First-principles data

amorphous In-Ga-Zn oxide (In:Ga:Zn = 4:2:3), O atom (bonded to 3 In; 3.50 Å from the defect) at an O vacancy holding one H (charge +1; as H on metal; the missing O was bonded to 1 In, 1 Ga and 2 Zn; nearest metals Zn at 1.8 Å, Zn at 2.1 Å, In at 2.5 Å, Ga at 2.9 Å and Zn at 3.4 Å) / HSE06 on r2SCAN geometries (remark: such values missed their lab check; a learned potential made the glass) / NQCC C_Q for ¹⁷O 6.05 MHz
regular Si-Si bond near the SiO2/Si0.5Ge0.5(001) interface with Si0.5Ge0.5 strained to Si, 1.4 Å into the Si0.5Ge0.5 from interface 1, at a site bonded to 1 Ge + 1 O + 2 Si / DFT-HSE06 (remark: one site in one model; one charge is only metastable; this method missed its lab check) / thermodynamic charge transition level ε(+2/0) referenced to the Si0.5Ge0.5 valence band maximum -1.08 eV / distance below the Si0.5Ge0.5 CBM of the Fermi level at which charge states +2 and 0 have equal formation energy 1.82 eV / defect level (+2/0) above EV of a-SiO2 2.90 eV / E_CBM(a-SiO2) − ε(+2/0) 4.57 eV / thermodynamic charge transition level ε(0/-1) referenced to the Si0.5Ge0.5 valence band maximum 0.87 eV / distance below the Si0.5Ge0.5 CBM of the Fermi level at which charge states 0 and -1 have equal formation energy -0.13 eV
polar o-HfO2 with 9.38% of the cations replaced by Ti, stress-free, one Hf29Ti3O64 SQS, homogeneous ferroelectric reversal, oxygen shifting across the cation planes via the Pbcm phase / HSE06 on r2SCAN+rVV10 geometries (remark: not checked against measurements) / ΔEsw (switching barrier) 175.9 meV per formula unit
In2O3 with an amorphous structure, O atom (bonded to 4 In; 2.40 Å from the defect) at interstitial H (charge -1; as H on metal; nearest metals In at 1.9 Å, In at 1.9 Å, In at 2.7 Å, In at 2.7 Å and In at 3.4 Å) / LAK on r2SCAN geometries (remark: such values missed their lab check; a learned potential made the glass; usually not the lowest form at this charge; includes a lasting rearrangement of the glass) / NQCC C_Q for ¹⁷O -1.41 MHz
the reaction star-C4* → CCC* + C* on Si-terminated tetragonal WSi2(112), star-C4: three bare carbon atoms around a fourth / optB88-vdW//rev-vdW-DF2 (remark: the same calculation in rev-vdW-DF2 missed its lab check; the surface itself rearranges) / activation energy from the adsorbed reactant 0.74 eV
HCl-treated amorphous HfO2 with 1.7 HCl/nm² adsorbed on a surface that started with 6.7 OH/nm², 1.20 nm² surface cell / r2SCAN+rVV10 (remark: one patch of a glass that a learned potential made) / vacuum-level shift ΔE_vac from the unmodified surface, with the slab-interior potential as reference 0.51 eV
the aqueous cleavage of the Si-C bond of SiF3-CH3 (a cluster model of a low-k organosilicate) by HF2⁻, 2 further explicit waters, etchant at 1 mol/L, associative path / ωB97M-V/SMD//B3LYP-D4 (remark: this method missed its lab check) / in vacuo electronic energy contribution to the free energy of activation at 25 °C 79.1 kJ mol⁻¹ / implicit solvation term in ΔG‡ (25 °C) -23.7 kJ mol⁻¹ / ZPE correction to the activation free energy at 25 °C 5.5 kJ mol⁻¹ / ΔH_therm contribution to ΔG‡(25 °C) -2.0 kJ mol⁻¹ / −TΔS‡ at 25 °C 56.4 kJ mol⁻¹
amorphous Si3N4 with 4.3 NH2 and 4.3 NH per 100 Å² of surface, reaction N-H* + TiCl4 → N-TiCl3* + HCl at a full inhibitor layer of acetic acid (bound by AcOH + NH2* → C2H3O2* + NH3; 4.3 per nm²), less one molecule per cell,, 1.16 nm² supercell, gas pressure 10 Pa / transition-state theory on rev-vdW-DF2//r2SCAN+rVV10 (remark: not checked against measurements; its edge-sharing tetrahedra may be unusually reactive; one patch of a glass that a learned potential made; the slab has a lower form; with estimated vibrations) / log10 of the net turnover frequency in s⁻¹ at 150 °C, neglecting competing reactions -1.7 / log10 of the net turnover frequency in s⁻¹ at 250 °C, neglecting competing reactions -0.7 / log10 of the net turnover frequency in s⁻¹ at 350 °C, neglecting competing reactions -0.6
hydrogenated amorphous silicon, with 10% H (modelled as H12Si108), one H2O molecule, at one cell's bottleneck, in a ring of 10 Si atoms, centred 1.96 Å from the nearest atom of the undisturbed glass, closest contact O to Si 1.94 Å / PBE0-D3(BJ) on r2SCAN+rVV10 geometries (remark: not checked against measurements; a learned potential made the glass; bonds of the glass change; for the intact gas, which may also react with the glass; the gas is partly an ion, which semilocal DFT favours; a lower path may be missing) / permeation barrier (highest point on the lowest-barrier path through the glass, relative to the free gas) 2.55 eV / diffusion barrier (highest point on the lowest-barrier path through the glass, relative to the lowest-energy site) 2.99 eV
one Ga atom dissolved in the fluorosilicate dielectric (SiOF) with 7% F, net charge 0, mean of per-cell minimum-energy sites / DFT-r2SCAN (remark: not checked against measurements; the glass is a bond-switching model) / heat of solution relative to bulk Ga 2.59 eV / E_sol vs. isolated Ga atom -0.25 eV
I atom loss from gaseous CH3I to form CH3 / PBE0-D3(BJ)//ωB97X-D3(BJ) (remark: not checked against measurements) / BDE at 0 K 2.37 eV
the aqueous cleavage of the Sn-O bond of Sn(CH3)(OH)2-OSn(OH)2CH3 (a cluster model of a tin-oxo resist) by Cl⁻, 3 further explicit waters, etchant at 1 mol/L, a path on which the metal first binds the new group / B3LYP-D4/C-PCM (remark: this method missed its lab check; the metal has fewer neighbors than in many solids, so may react far more easily than its film; the metal may hold too few waters; ωB97M-V's barriers on metals are below measured ones; forms with a further bridge, which can be much lower, were left out) / G(top) − G(bottom) at 25 °C for the two points that set the ωB97M-V barrier 30.7 kJ mol⁻¹
defect of charge +2 consisting of holes self-trapped as a peroxide in an amorphous oxide of indium, gallium and zinc in the atomic ratio 1:3:6, within a few Å of an O atom contributing to the VBM, initially fourfold coordinated by Ga (1.87 Å) and Zn (1.94, 1.95, 2.24 Å) / HISS (remark: a learned potential made the glass; not checked against measurements, and a related check on crystals missed; a single hole may be bound too weakly; one site in one model) / effective two-electron correlation energy (U_eff) -0.97 eV
gas-phase dissociative ionization e⁻ + SnH(vinyl) → SnH + C2H3⁺ + 2 e⁻ / B2GP-PLYP-D3(BJ)//ωB97X-D3(BJ) (remark: not checked against measurements) / thermochemical threshold at 0 K 11.34 eV
gas-phase dissociative electron attachment e⁻ + NiF(acac) → NiF + acac⁻, acac: acetylacetonato / PBE0-D3(BJ)//ωB97X-D3(BJ) (remark: not checked against measurements) / thermochemical threshold at 0 K 1.67 eV
amorphous-phase SiO2, one H2O molecule, most stable location in one simulation box, center-to-nearest-atom distance in undisturbed glass: 2.75 Å, shortest contact: H···O 1.89 Å / r2SCAN on r2SCAN+rVV10 geometries (remark: not checked against measurements; a learned potential made the glass) / E_sol (vs. free gas, < 0 if bound) -0.29 eV
the aqueous cleavage of the Hf-O bond of Hf(OH)3-OZr(OH)3 (a cluster model of doped or mixed HfO2) by HCl, 3 further explicit waters, etchant at 1 mol/L, its parts already together, a path on which the metal first binds the new group / ωB97M-V/SMD//B3LYP-D4 (remark: this method missed its lab check; includes the metal's uptake of water; the metal may hold too few waters; forms with a further bridge, which can be much lower, were left out) / reactant complex (RC) electronic energy relative to infinitely separated reactants -183.3 kJ mol⁻¹ / electronic energy change from the separated reactants to the first transition state (forming the Hf-Cl bond) -152.1 kJ mol⁻¹ / relative electronic energy of the intermediate with the bond uncleaved and a new ligand other than water at the metal center (separated reactants = 0) -201.4 kJ mol⁻¹ / Eel(TS2, Hf–O cleavage) − Eel(separated reactants) -122.2 kJ mol⁻¹ / relative electronic energy of the product complex (separated reactants set to zero) -161.0 kJ mol⁻¹
epitaxial W strained to the in-plane lattice of Rh(100), film thickness of 3 monolayers / r2SCAN+rVV10 / workfunction 5.05 eV / minimum first-layer–substrate Rh distance 2.68 Å / Bader charge q per atom, first atomic layer 0.40 e / magnitude of the Hirshfeld spin population N↑ − N↓ per atom in the top layer 0.00 Bohr magnetons / top-layer d-band center, εd − EF -0.11 eV
adsorbed Co monomer on ML 1T-HfS2 / r2SCAN+rVV10 (remark: this method missed its lab check on metal adatoms) / E_ads (vs. isolated atom, negative = bound) -3.544 eV
the (100) surface of anatase (I41/amd) TiO2, with water at a chemical potential of -1.0 eV from a free molecule's energy at 0 K, lowest termination found / r2SCAN+rVV10 (remark: this method missed its lab check) / surface energy 0.87 J/m²
SiH3Br* on Si-terminated C54-TiSi2(111) / optB88-vdW//rev-vdW-DF2 (remark: the same calculation in rev-vdW-DF2 missed its lab check on binding energies; a pose with a barely broken bond is lower; some starts fell apart, so it may be short-lived) / harmonic ΔG_ads at 200 °C, 10 Pa 0.72 eV / harmonic ΔG_ads at 300 °C, 10 Pa 0.94 eV / harmonic ΔG_ads at 400 °C, 10 Pa 1.15 eV
bare monoclinic ZrO2(-111), O atom (bonded to H and C, and to Zr of the surface; donating an H bond to O) of intact adsorbed acetylacetone (enol), coverage 0.75 per nm² / PBEsol ΔSCF on r2SCAN+rVV10 geometries (remark: its lab check passed, but had no case like this; at best metastable, as a reacted form is lower) / O 1s XPS peak position on a binding-energy scale zeroed at the adsorbate-free surface's vacuum level and calibrated with one measured line 537.83 eV / XPS chemical shift of O 1s from the substrate component 2.49 eV
amorphous oxide of Ga and Zn in the atomic ratio 2:1, Ga atom (neighbours O at 1.82, 1.87, 1.92 and 1.96 Å; nearest metal Ga at 3.03 Å; 2.44 Å from the defect) at an O vacancy (charge +2; the missing O was bonded to 3 Ga; nearest metals Ga at 2.0 Å, Ga at 2.2 Å, Ga at 2.4 Å, Zn at 3.1 Å and Ga at 3.1 Å) / DFT-r2SCAN (remark: such values missed their lab check; a learned potential made the glass) / ⁷¹Ga quadrupole coupling constant (C_Q) 43.7 MHz / EFG asymmetry parameter η 0.22
gas-phase negative ion formation via e⁻ + InFCl2 → InFCl⁻ + Cl / CCSD(T)//ωB97X-D3(BJ) (remark: not checked against measurements) / thermochemical threshold at 0 K 0.35 eV